Computed values

According to HSE06 on r2SCAN geometries, an In atom (bonded to 7 O at 2.08 to 2.61 Å) in InGaZnO4 in the amorphous phase (melt-quench model no. 7, without defects) (remark: such values missed their lab check, which had only other elements; a learned potential made the glass) has a quadrupole coupling C_Q of ¹¹⁵In of 281 MHz.